{"formula": "Ge2Sn", "sg": "P-3m1", "case": "neutral Ge-on-Sn antisite, 24-atom cell", "xc": "DFT (PBEsol)", "average DOS within approximately ±0.4 eV of the Fermi level [states/eV per atom]": 0.161}
{"formula": "Ti₂CN", "sg": "P4/mmm", "case": "(110) slab, 10.6-Å-thick slab", "xc": "DFT (PBE)", "work function [eV]": 3.4}
{"formula": "PtTeS", "case": "nanosheet", "xc": "DFT (PBEsol)", "remark": "doubtful: it includes the strain energy of another functional's geometry", "enthalpy of mixing from the two-dimensional end members PtTe₂ and PtS₂ of the same structure type [meV/atom]": 38.14}
{"formula": "epsilon-GaSe", "case": "nanosheet, thickness of 2 layers", "xc": "HSE06@PBE", "E_vac − E_CBM [eV]": 3.6, "experimental value": "GaSe (phase not stated): electron affinity 3.35 eV"}
{"formula": "B2 CoAl", "sg": "Pm-3m", "case": "(110) surface, 10.0 Å film", "xc": "EAM (force field)", "specific surface energy [J/m²]": 1.3}
{"formula": "Ge₂ZrTiO₈", "sg": "P2", "xc": "DFT (PBE)", "mean high-frequency relative permittivity": 4.878, "directionally averaged long-wavelength refractive index": 2.209}
{"formula": "PbZn₄Ge₃O₈", "case": "nanosheet", "xc": "AM05", "remark": "doubtful", "ionization energy [eV]": 4.3}
{"formula": "Cu3Au-type ZnPt₃", "case": "(111) slab, 4.5-Å-thick slab", "xc": "PW91", "work function [eV]": 5.3}